| formula | case | theory | remark | result |
|---|---|---|---|---|
| substitutional yttrium at the Hf site in the 180° polarization domain wall lying on (100) in Pca2_1 Hf₀.₅Zr₀.₅O₂ | tetragonal distortion pattern retained, polar layers in registry, cations ordered in alternating (001) planes, q = -1, defect at fractional coordinates (0, 0, 0) of the nonpolar parent, 51 Å² of wall per defect, wall migration without O atoms leaving their cation tetrahedra | r2SCAN+rVV10 | not checked against measurements; the fixed cell favours places midway through a step; depends on the cell's width; uncorrected for its images' field, which can attract the wall | energy barrier for the DW to step through the point defect, easy direction of motion 0.058 eV; ΔE‡ of the domain-wall step through the defect, harder direction 0.060 eV; overall energy barrier for the domain wall to pass the defect, easier direction 0.341 eV; Ea for domain-wall motion past the defect (overall, hard direction) 0.375 eV |
| substitutional lanthanum at the Hf site in the 180° polarization domain wall lying on (010) in Pca2_1 HfO₂ | Pbca-like wall, tetragonal mode reversed, polar layers in registry, charge state -1, defect at (0, 0, 0) in the nonpolar parent cell, one defect per 106 Å² of wall, wall motion with O passing through the cation plane | LDA on r2SCAN+rVV10 geometries | not checked against measurements; uncorrected for its images' field, which can attract the wall | energy barrier for the DW to step through the point defect, easy direction of motion 1.507 eV; ΔE‡ of the domain-wall step through the defect, harder direction 1.619 eV; overall energy barrier for the domain wall to pass the defect, easier direction 1.672 eV; Ea for domain-wall motion past the defect (overall, hard direction) 1.749 eV |
| Y in place of Al at the 180° domain wall on (21-30) in wurtzite AlN | an IDB* with a kink every 2½ cells, whose step moves those kinks, at +4% biaxial strain across the polar axis, charge 0, one defect per 83 Å² of wall | PBEsol on r2SCAN+rVV10 geometries | not checked against measurements | energy barrier for the DW to step through the point defect, easy direction of motion 0.413 eV; ΔE‡ of the domain-wall step through the defect, harder direction 0.429 eV; overall energy barrier for the domain wall to pass the defect, easier direction 0.771 eV; Ea for domain-wall motion past the defect (overall, hard direction) 0.808 eV; clean-wall barrier for an equal wall area 0.581 eV |
| strontium replacing hafnium paired with a vacancy of oxygen at the 180-degree domain wall on (010) in polar orthorhombic (Pca21) HfO₂ | wall: locally Pbca with tetragonal pattern reversed and polar layers in register, charge: 0, defect positions: (0, 0, 0) and (0.25, -0.25, -0.25) in nonpolar parent cell, site: O (CN 3), wall area per complex: 53 Å², wall motion: O crosses cation plane | r2SCAN+rVV10 | not checked against measurements; the defect partly reverses its neighbours; the defect changes its form as the wall passes; a layer can be half reversed, so the wall's places are only nominal; the defect's form is only metastable; a lower path may be missing; a lower form on the path isn't counted; a well on the path isn't counted | energy barrier for the DW to step through the point defect, easy direction of motion 0.920 eV; ΔE‡ of the domain-wall step through the defect, harder direction 1.360 eV |
| Mg replacing Al at the 180° (101̄0) DW in wurtzite-phase AlN | zigzag inversion domain boundary (IDB*), charge state q = -1, one defect per 93 Å² of wall, planar wall motion | PBEsol on r2SCAN+rVV10 geometries | not checked against measurements; uncorrected for its images' field, which can attract the wall | energy barrier for the DW to step through the point defect, easy direction of motion 2.780 eV; ΔE‡ of the domain-wall step through the defect, harder direction 2.980 eV; overall energy barrier for the domain wall to pass the defect, easier direction 2.980 eV; Ea for domain-wall motion past the defect (overall, hard direction) 3.014 eV |
| Zr replacing Al at the 180° (101̄0) DW in wurtzite-phase AlN | zigzag inversion domain boundary (IDB*), charge state q = +1, one defect per 93 Å² of wall, planar wall motion | r2SCAN on r2SCAN+rVV10 geometries | not checked against measurements; uncorrected for its images' field, which can attract the wall | energy barrier for the DW to step through the point defect, easy direction of motion 2.838 eV; ΔE‡ of the domain-wall step through the defect, harder direction 2.845 eV; overall energy barrier for the domain wall to pass the defect, easier direction 3.180 eV; Ea for domain-wall motion past the defect (overall, hard direction) 3.187 eV |
| La in place of Ga at the 180° domain wall on (21-30) in wurtzite GaN | an IDB* with a kink every 2½ cells, whose step moves those kinks, charge 0, one defect per 87 Å² of wall | r2SCAN+rVV10 | not checked against measurements | energy barrier for the DW to step through the point defect, easy direction of motion 0.806 eV; ΔE‡ of the domain-wall step through the defect, harder direction 0.833 eV; overall energy barrier for the domain wall to pass the defect, easier direction 1.341 eV; Ea for domain-wall motion past the defect (overall, hard direction) 1.434 eV; clean-wall barrier for an equal wall area 1.138 eV |
| N in place of O at the 180° domain wall on (110) in polar orthorhombic (Pca21) HfO2 | with the tetragonal pattern reversed and the polar layers in register, charge -1, defect at (0.25, 0.75, 0.25) of the non-polar parent's cell, 3-fold O site, one defect per 73 Å² of wall, wall moving with oxygen crossing the cation plane | PBEsol on r2SCAN+rVV10 geometries | not checked against measurements; depends on the cell's width; uncorrected for its images' field, which can attract the wall | energy barrier for the DW to step through the point defect, easy direction of motion 0.239 eV; ΔE‡ of the domain-wall step through the defect, harder direction 0.321 eV; overall energy barrier for the domain wall to pass the defect, easier direction 0.337 eV; Ea for domain-wall motion past the defect (overall, hard direction) 0.338 eV |
| paired Y_Al and O_N substituents at the 180° DW on (101̄0) in wz-AlN | IDB* zigzag wall, q = +1, defect sites (0.333, 0.667, 0) and (0.333, 0.667, -0.5) in the paraelectric reference cell, 93 Å² of wall per defect, wall kept planar as it moves | r2SCAN+rVV10 | not checked against measurements; uncorrected for its images' field, which can attract the wall | energy barrier for the DW to step through the point defect, easy direction of motion 3.601 eV; ΔE‡ of the domain-wall step through the defect, harder direction 3.792 eV; overall energy barrier for the domain wall to pass the defect, easier direction 3.792 eV; Ea for domain-wall motion past the defect (overall, hard direction) 3.801 eV |
| substitutional yttrium at the Zr site in the 180° polarization domain wall lying on (100) in Pca2_1 ZrO₂ | DW type: tetragonal pattern conserved with no polar-layer offset, charge: -1, defect position in nonpolar parent cell: (0, 0, 0), DW area per defect: 51 Å², DW motion: O stays in its cation tetrahedron | r2SCAN on r2SCAN+rVV10 geometries | not checked against measurements; the fixed cell favours places midway through a step; depends on the cell's width; uncorrected for its images' field, which can attract the wall | energy barrier for the DW to step through the point defect, easy direction of motion 0.016 eV; ΔE‡ of the domain-wall step through the defect, harder direction 0.018 eV; overall energy barrier for the domain wall to pass the defect, easier direction 0.245 eV; Ea for domain-wall motion past the defect (overall, hard direction) 0.250 eV |
| Ce replacing Al at the 180° (101̄0) DW in wurtzite-phase AlN | zigzag inversion domain boundary (IDB*), charge state q = +1, one defect per 93 Å² of wall, planar wall motion | r2SCAN on r2SCAN+rVV10 geometries | not checked against measurements; uncorrected for its images' field, which can attract the wall | energy barrier for the DW to step through the point defect, easy direction of motion 2.869 eV; ΔE‡ of the domain-wall step through the defect, harder direction 2.979 eV; overall energy barrier for the domain wall to pass the defect, easier direction 3.173 eV; Ea for domain-wall motion past the defect (overall, hard direction) 3.206 eV |
| Si replacing Al at the 180° (101̄0) DW in wurtzite-phase AlN | +2% in-plane (0001) biaxial strain, zigzag inversion domain wall IDB*, charge +1, wall coverage of one defect per 93 Å², sideways motion with the wall held flat | r2SCAN on r2SCAN+rVV10 geometries | not checked against measurements; uncorrected for its images' field, which can attract the wall | energy barrier for the DW to step through the point defect, easy direction of motion 3.043 eV; ΔE‡ of the domain-wall step through the defect, harder direction 3.184 eV; overall energy barrier for the domain wall to pass the defect, easier direction 3.106 eV; Ea for domain-wall motion past the defect (overall, hard direction) 3.184 eV |
| tetragonal PbTiO₃ with a lead vacancy at a 180° domain wall on the (110) plane | a, b lattice-matched to SrTiO₃, defect charge -2 e, position (0, 0, 0) in fractions of the non-polar parent unit cell, 1 defect/91 Å² of domain wall | PBEsol on r2SCAN+rVV10 geometries | not checked against measurements; uncorrected for its images' field, which can attract the wall | energy barrier for the DW to step through the point defect, easy direction of motion 0.250 eV; ΔE‡ of the domain-wall step through the defect, harder direction 0.250 eV; overall energy barrier for the domain wall to pass the defect, easier direction 0.430 eV; Ea for domain-wall motion past the defect (overall, hard direction) 0.430 eV |
| Si in place of Hf at the 180° domain wall on (010) in polar orthorhombic (Pca21) HfO2 | with the tetragonal pattern reversed and the polar layers in register, which is locally Pbca, charge 0, defect at (0, 0, 0) of the non-polar parent's cell, one defect per 106 Å² of wall, wall moving with oxygen crossing the cation plane | LDA on r2SCAN+rVV10 geometries | not checked against measurements | energy barrier for the DW to step through the point defect, easy direction of motion 0.987 eV; ΔE‡ of the domain-wall step through the defect, harder direction 1.334 eV; overall energy barrier for the domain wall to pass the defect, easier direction 1.757 eV; Ea for domain-wall motion past the defect (overall, hard direction) 1.766 eV; clean-wall barrier for an equal wall area 1.542 eV |
| paired Si_Al and C_N substituents at the 180° DW on (101̄0) in wz-AlN | IDB* zigzag wall, q = 0, defect sites (0.333, 0.667, 0) and (0.333, 0.667, -0.5) in the paraelectric reference cell, 93 Å² of wall per defect, wall kept planar as it moves | HSE06 on r2SCAN+rVV10 geometries | not checked against measurements | energy barrier for the DW to step through the point defect, easy direction of motion 2.342 eV; ΔE‡ of the domain-wall step through the defect, harder direction 3.385 eV; overall energy barrier for the domain wall to pass the defect, easier direction 3.263 eV; Ea for domain-wall motion past the defect (overall, hard direction) 3.938 eV; clean-wall barrier for an equal wall area 3.071 eV |
| Sc replacing Ti at the 180° (100) DW in tetragonal-phase PbTiO₃ | a and b constrained to SrTiO₃ substrate values, total defect charge q = -1, defect at x, y, z = (0.5, 0.5, 0.5) in the non-polar parent phase cell, one per 65 Å² of wall area, no bowing or kinks during wall motion | LDA on r2SCAN+rVV10 geometries | not checked against measurements; uncorrected for its images' field, which can attract the wall; may not be converged with the cell's length | energy barrier for the DW to step through the point defect, easy direction of motion 0.234 eV; ΔE‡ of the domain-wall step through the defect, harder direction 0.235 eV; overall energy barrier for the domain wall to pass the defect, easier direction 0.470 eV; Ea for domain-wall motion past the defect (overall, hard direction) 0.471 eV |
| N-bonded Hi⁺ at the (112̄0) 180° domain wall in w-AlN | armchair domain wall, defect charge +1, wall area per defect 107 Å², moving as a flat plane | r2SCAN+rVV10 | not checked against measurements; the defect partly reverses its neighbours; uncorrected for its images' field, which can attract the wall | energy barrier for the DW to step through the point defect, easy direction of motion 2.313 eV; ΔE‡ of the domain-wall step through the defect, harder direction 2.313 eV; overall energy barrier for the domain wall to pass the defect, easier direction 2.523 eV; Ea for domain-wall motion past the defect (overall, hard direction) 2.524 eV |
| vacant O site at the 180° domain wall lying in the (010) plane of the polar o-phase (Pca2₁) of HfO₂ | with the tetragonal pattern reversed and the polar layers in register, which is locally Pbca, charge 0, defect at (0.25, 0.75, 0.25) of the non-polar parent's cell, 3-fold O site, one defect per 53 Å² of wall, wall moving with oxygen staying in its cation tetrahedron | r2SCAN+rVV10 | not checked against measurements | energy barrier for the DW to step through the point defect, easy direction of motion 1.872 eV; ΔE‡ of the domain-wall step through the defect, harder direction 1.932 eV; overall energy barrier for the domain wall to pass the defect, easier direction 2.137 eV; Ea for domain-wall motion past the defect (overall, hard direction) 2.137 eV; clean-wall barrier for an equal wall area 2.124 eV |
| aluminum replacing hafnium paired with a vacancy of oxygen at the 180-degree domain wall on (010) in polar orthorhombic (Pca21) Hf₀.₅Zr₀.₅O₂ | Pbca-like wall with tetragonal mode reversed and polar layers in registry, layered cation order along c, q = +1, defect pair at (0, 0, 0) and (0.25, -0.25, 0.25) in the nonpolar parent cell, 3-fold coordinated O site, one pair per 53 Å² of wall, wall motion with O passing through the cation plane | PBEsol on r2SCAN+rVV10 geometries | not checked against measurements; a lower path may be missing; uncorrected for its images' field, which can attract the wall | energy barrier for the DW to step through the point defect, easy direction of motion 0.786 eV; ΔE‡ of the domain-wall step through the defect, harder direction 0.928 eV; overall energy barrier for the domain wall to pass the defect, easier direction 0.972 eV; Ea for domain-wall motion past the defect (overall, hard direction) 0.972 eV |
| silicon replacing hafnium paired with a vacancy of oxygen at the 180-degree domain wall on (010) in polar orthorhombic (Pca21) Hf₀.₅Zr₀.₅O₂ | Pbca-like wall with tetragonal mode reversed and polar layers in registry, layered cation order along c, q = 0, defect pair at (0, 0, 0) and (0.25, -0.25, -0.25) in the nonpolar parent cell, 3-fold coordinated O site, one pair per 53 Å² of wall, wall motion with O passing through the cation plane | r2SCAN on r2SCAN+rVV10 geometries | not checked against measurements; the defect partly reverses its neighbours; a lower path may be missing; an upper bound | energy barrier for the DW to step through the point defect, easy direction of motion 0.355 eV; ΔE‡ of the domain-wall step through the defect, harder direction 0.885 eV; overall energy barrier for the domain wall to pass the defect, easier direction 1.695 eV; Ea for domain-wall motion past the defect (overall, hard direction) 1.759 eV |
| Mn in place of Ti at the 180° domain wall on (100) in tetragonal PbTiO3 | with a and b clamped to SrTiO3, charge 0, defect at (0.5, 0.5, 0.5) of the non-polar parent's cell, one defect per 65 Å² of wall, wall moving held flat | PBEsol on r2SCAN+rVV10 geometries | not checked against measurements | energy barrier for the DW to step through the point defect, easy direction of motion 0.358 eV; ΔE‡ of the domain-wall step through the defect, harder direction 0.358 eV; overall energy barrier for the domain wall to pass the defect, easier direction 0.422 eV; Ea for domain-wall motion past the defect (overall, hard direction) 0.422 eV; clean-wall barrier for an equal wall area 0.317 eV |
| N vacancy at the 180° domain wall on (101̄0) in wurtzite GaN | zigzag inversion domain boundary (IDB*), charge state q = +1, one defect per 99 Å² of wall, planar wall motion | r2SCAN on r2SCAN+rVV10 geometries | not checked against measurements; uncorrected for its images' field, which can attract the wall | energy barrier for the DW to step through the point defect, easy direction of motion 2.928 eV; ΔE‡ of the domain-wall step through the defect, harder direction 3.137 eV; overall energy barrier for the domain wall to pass the defect, easier direction 3.673 eV; Ea for domain-wall motion past the defect (overall, hard direction) 3.685 eV |
| Zr-for-Hf substitution at a (011)-plane 90° domain wall with head-to-tail polarization in the Pca2_1 phase of Hf₀.₅Zr₀.₅O₂ | a twin that exchanges b and c, by the operation (a,c,b), cations ordered in planes that alternate along a, charge 0, defect at (0, 0, 0) of the non-polar parent's cell, one defect per 75 Å² of wall, wall moving with oxygen staying in its cation tetrahedron | r2SCAN+rVV10 | not checked against measurements | energy barrier for the DW to step through the point defect, easy direction of motion 0.060 eV; ΔE‡ of the domain-wall step through the defect, harder direction 0.074 eV; overall energy barrier for the domain wall to pass the defect, easier direction 0.077 eV; Ea for domain-wall motion past the defect (overall, hard direction) 0.081 eV; clean-wall barrier for an equal wall area 0.067 eV |
| substitutional aluminum at the Hf site in the 180° polarization domain wall lying on (010) in Pca2_1 HfO₂ | with the tetragonal pattern reversed and the polar layers in register, which is locally Pbca, charge -1, defect at (0, 0, 0) of the non-polar parent's cell, one defect per 53 Å² of wall, wall moving with oxygen staying in its cation tetrahedron | PBEsol on r2SCAN+rVV10 geometries | not checked against measurements; uncorrected for its images' field, which can attract the wall | energy barrier for the DW to step through the point defect, easy direction of motion 1.630 eV; ΔE‡ of the domain-wall step through the defect, harder direction 1.823 eV; overall energy barrier for the domain wall to pass the defect, easier direction 1.947 eV; Ea for domain-wall motion past the defect (overall, hard direction) 1.947 eV |
| Ga replacing Zn at the 180° (112̄0) DW in wurtzite-phase ZnO | armchair domain wall, defect charge +1, wall area per defect 116 Å², moving as a flat plane | HSE06 on r2SCAN+rVV10 geometries | not checked against measurements; uncorrected for its images' field, which can attract the wall | energy barrier for the DW to step through the point defect, easy direction of motion 1.026 eV; ΔE‡ of the domain-wall step through the defect, harder direction 1.026 eV; overall energy barrier for the domain wall to pass the defect, easier direction 1.041 eV; Ea for domain-wall motion past the defect (overall, hard direction) 1.042 eV |
| Ga replacing Al at the 180° (101̄0) DW in wurtzite-phase AlN | zigzag inversion domain boundary (IDB*), charge state q = 0, one defect per 93 Å² of wall, planar wall motion | HSE06 on r2SCAN+rVV10 geometries | not checked against measurements | energy barrier for the DW to step through the point defect, easy direction of motion 3.138 eV; ΔE‡ of the domain-wall step through the defect, harder direction 3.155 eV; overall energy barrier for the domain wall to pass the defect, easier direction 3.201 eV; Ea for domain-wall motion past the defect (overall, hard direction) 3.202 eV; clean-wall barrier for an equal wall area 3.071 eV |
| substitutional sulfur at the O site in the 180° polarization domain wall lying on (010) in Pca2_1 Hf₀.₅Zr₀.₅O₂ | wall: locally Pbca with tetragonal pattern reversed and polar layers in register, cation order: alternating planes along c, charge: 0, defect position: (0.25, 0.75, 0.25) in nonpolar parent cell, site: O (CN 3), wall area per defect: 53 Å², wall motion: O crosses cation plane | LDA on r2SCAN+rVV10 geometries | not checked against measurements | energy barrier for the DW to step through the point defect, easy direction of motion 0.659 eV; ΔE‡ of the domain-wall step through the defect, harder direction 0.693 eV; overall energy barrier for the domain wall to pass the defect, easier direction 0.825 eV; Ea for domain-wall motion past the defect (overall, hard direction) 0.826 eV; clean-wall barrier for an equal wall area 0.766 eV |
| B replacing Al at the 180° (101̄0) DW in wurtzite-phase AlN | zigzag inversion domain boundary (IDB*), charge state q = 0, one defect per 185 Å² of wall, planar wall motion | PBEsol on r2SCAN+rVV10 geometries | not checked against measurements | energy barrier for the DW to step through the point defect, easy direction of motion 5.293 eV; ΔE‡ of the domain-wall step through the defect, harder direction 5.345 eV; overall energy barrier for the domain wall to pass the defect, easier direction 5.742 eV; Ea for domain-wall motion past the defect (overall, hard direction) 5.742 eV; clean-wall barrier for an equal wall area 5.594 eV |
| Nd substituting for Li at a (112̄0)-oriented 180° domain wall in R3c LiNbO₃ | Y-type wall, q = +2, defect at (0.25, 0.25, 0.25) in the rhombohedral cell of the paraelectric parent, 82 Å² of wall per defect | PBEsol on r2SCAN+rVV10 geometries | not checked against measurements; uncorrected for its images' field, which can attract the wall | energy barrier for the DW to step through the point defect, easy direction of motion 0.017 eV; ΔE‡ of the domain-wall step through the defect, harder direction 0.049 eV; overall energy barrier for the domain wall to pass the defect, easier direction 0.235 eV; Ea for domain-wall motion past the defect (overall, hard direction) 0.236 eV |
| substitutional cerium at the Hf site in the 180° polarization domain wall lying on (010) in Pca2_1 HfO₂ | Pbca-like wall, tetragonal mode reversed, polar layers in registry, charge state 0, defect at (0, 0, 0) in the nonpolar parent cell, one defect per 53 Å² of wall, wall motion with O passing through the cation plane | PBEsol on r2SCAN+rVV10 geometries | not checked against measurements | energy barrier for the DW to step through the point defect, easy direction of motion 0.860 eV; ΔE‡ of the domain-wall step through the defect, harder direction 0.909 eV; overall energy barrier for the domain wall to pass the defect, easier direction 0.895 eV; Ea for domain-wall motion past the defect (overall, hard direction) 0.909 eV; clean-wall barrier for an equal wall area 0.806 eV |
| C replacing N at the 180° (101̄0) DW in wurtzite-phase AlN | +4% in-plane (0001) biaxial strain, zigzag inversion domain wall IDB*, charge -1, wall coverage of one defect per 94 Å², sideways motion with the wall held flat | r2SCAN+rVV10 | not checked against measurements; uncorrected for its images' field, which can attract the wall | energy barrier for the DW to step through the point defect, easy direction of motion 1.890 eV; ΔE‡ of the domain-wall step through the defect, harder direction 1.908 eV; overall energy barrier for the domain wall to pass the defect, easier direction 2.064 eV; Ea for domain-wall motion past the defect (overall, hard direction) 2.091 eV |
| yttrium replacing hafnium paired with a vacancy of oxygen at the 180-degree domain wall on (010) in polar orthorhombic (Pca21) HfO₂ | with the tetragonal pattern reversed and the polar layers in register, which is locally Pbca, charge +1, defect at (0, 0, 0) and (0.25, -0.25, -0.25) of the non-polar parent's cell, 3-fold O site, one defect per 53 Å² of wall, wall moving with oxygen staying in its cation tetrahedron | HSE06 on r2SCAN+rVV10 geometries | not checked against measurements; uncorrected for its images' field, which can attract the wall | energy barrier for the DW to step through the point defect, easy direction of motion 0.422 eV; ΔE‡ of the domain-wall step through the defect, harder direction 0.687 eV; overall energy barrier for the domain wall to pass the defect, easier direction 2.021 eV; Ea for domain-wall motion past the defect (overall, hard direction) 2.183 eV |